Simulation summary

Formula	Symmetry	Case	Functional	Remark	Result
AlRu	No. 221	solute Bi atoms, chemical potentials bounded by the elemental phases or spontaneous vacancy formation, competing compounds not considered	optB86b-vdW on r2SCAN geometries	the same calculation in r2SCAN missed its lab check; may not be converged with the cell's size; this route is in doubt	equilibrium activation energy for diffusion by the Ru vacancy mechanism, relative to its most stable site (Ru-rich limit) 4.82 eV; activation energy for Ru-vacancy-mediated diffusion at equilibrium under Al-rich conditions, referenced to the most stable site 2.53 eV
RuTi	Pm-3m	dissolved Ni, rich limits set by the pure elements or spontaneous vacancies, ignoring other compounds	r2SCAN	this method missed its lab check; this route is in doubt	equilibrium activation energy for diffusion by the Ru vacancy mechanism, relative to its most stable site (Ru-rich limit) 7.58 eV; activation energy for Ti-vacancy-mediated diffusion at equilibrium under Ru-rich conditions, referenced to the most stable site 5.00 eV; activation energy for Ru-vacancy-mediated diffusion at equilibrium under Ti-rich conditions, referenced to the most stable site 5.26 eV; equilibrium activation energy for diffusion by the Ti vacancy mechanism, relative to its most stable site (Ti-rich limit) 9.47 eV
RuSi	No. 221	solute Mn atoms, chemical potentials bounded by the elemental phases or spontaneous vacancy formation, competing compounds not considered	optB86b-vdW on r2SCAN geometries	the same calculation in r2SCAN missed its lab check; this route is in doubt	equilibrium activation energy for diffusion by the Ru vacancy mechanism, relative to its most stable site (Ru-rich limit) 5.45 eV; activation energy for Ru-vacancy-mediated diffusion at equilibrium under Si-rich conditions, referenced to the most stable site 4.85 eV
Al3Ru2	No. 139	solute Fe atoms, chemical potentials bounded by the elemental phases or spontaneous vacancy formation, competing compounds not considered	PBEsol on r2SCAN geometries	the same calculation in r2SCAN missed its lab check; this route is in doubt	equilibrium activation energy for diffusion by the Ru vacancy mechanism, relative to its most stable site (Ru-rich limit) 6.10 eV; activation energy for Al-vacancy-mediated diffusion at equilibrium under Ru-rich conditions, referenced to the most stable site 2.72 eV; activation energy for Ru-vacancy-mediated diffusion at equilibrium under Al-rich conditions, referenced to the most stable site 3.69 eV; equilibrium activation energy for diffusion by the Al vacancy mechanism, relative to its most stable site (Al-rich limit) 5.90 eV